With PET-OMAD-S (machine-learned potential), we obtain for monoclinic PbIr₄Ge₃ (space group Pm) an average volume per atom of 16.7 A^3/atom.
With DFT-PBEsol, we obtain for hexagonal InCa₃O (space group P6₃/mmc) an average volume per atom of 23.2 A^3/atom.
Calculations on AgSnGe2Te4 (space group P2/m) with DFT-PBEsol yield an average volume per atom of 26.2 A^3/atom.
With DFT-r2SCAN, we obtain for orthorhombic ZnHg₄Se₂Te₃ (space group Imm2) an average volume per atom of 31.6 A^3/atom.
Calculations on trigonal InIr₂O₆ (space group P3̄1m) with DFT-r2SCAN yield an average volume per atom of 11.7 A^3/atom.
With PET-MAD-S 1.6 (machine-learned potential), we obtain for monoclinic Sn₃Ir₂ (space group C2/c) an average volume per atom of 21.6 A^3/atom.
With DFT-PBEsol, we obtain for rhombohedral MnPbAgLiCl₆ (space group R3) an average volume per atom of 24.2 A^3/atom.
Calculations on monoclinic Bi₆Y₅La (space group C2/m) with PET-OMAD-S (machine-learned potential) yield an average volume per atom of 31.3 A^3/atom.
With DFT-r2SCAN, we obtain for tetragonal RhCa₂ (space group I4/mcm) an average volume per atom of 25.7 A^3/atom.
With vdW-DF3-opt2, we obtain for monoclinic CoFeSc₄Si₂Ge₂ (space group Cm) an average volume per atom of 16.2 A^3/atom.
Calculations on Co4AsP3S4 (space group Cm) with PET-OMat-S (machine-learned potential) yield an average volume per atom of 14.0 A^3/atom.
Calculations on orthorhombic Ag₂Pd (space group Pnma) with DFT-r2SCAN yield an average volume per atom of 16.6 A^3/atom.
With PET-MAD-S 1.6 (machine-learned potential), we obtain for orthorhombic Fr₂Te₃ (space group Cmc2₁) an average volume per atom of 48.0 A^3/atom.
Calculations on monoclinic MnV₁₀ (space group C2/m) with MACE-MPA-0 (machine-learned potential) yield an average volume per atom of 13.0 A^3/atom.
With DFT-PBEsol, we obtain for orthorhombic AlAu₅Pd₆ (space group Immm) an average volume per atom of 15.5 A^3/atom.
With DFT-PBEsol, we obtain for rhombohedral Al₃PtWNb (space group R3m) an average volume per atom of 15.0 A^3/atom.
With DFT-HSE06, we obtain for orthorhombic Zn₂Cd₂MgS₅ (space group Imm2) an average volume per atom of 22.6 A^3/atom.
Calculations on LuScAg4O8 (space group I-4) with SevenNet-0 (machine-learned potential) yield an average volume per atom of 12.0 A^3/atom.
With vdW-DF3-opt1, we obtain for rhombohedral As₃Se₄ (space group R3̄m) an average volume per atom of 22.4 A^3/atom.
Calculations on tetragonal Ti₂Si (space group I4/mcm) with PET-OMat-S (machine-learned potential) yield an average volume per atom of 15.6 A^3/atom.
Calculations on orthorhombic Ni₃PdRu₂GeSi₂ (space group Amm2) with DFT-r2SCAN yield an average volume per atom of 12.4 A^3/atom.
Calculations on orthorhombic Al₃Ti₂W (space group Amm2) with PET-MAD-S 1.6 (machine-learned potential) yield an average volume per atom of 15.7 A^3/atom.
Calculations on orthorhombic ZnFeZr₂ (space group Cmmm) with SevenNet-0 (machine-learned potential) yield an average volume per atom of 17.1 A^3/atom.
With SevenNet-0 (machine-learned potential), we obtain for Co6ZnCd2Si3 (space group Cmmm) an average volume per atom of 12.5 A^3/atom.